Calculated properties

| Crystal | Space group | Theory | Volumetric mass density [g/cm³] | Energy above the convex hull of competing phases [meV/atom] | Atomisation energy per atom [eV per atom] |
|---|---|---|---|---|---|
| AgSbP2S6 | No. 4 | r²SCAN | 3.46 | 12 | 3.27 |
| Na2(OH)Br | No. 11 | r2SCAN+rVV10 | 2.93 | 2 | 3.39 |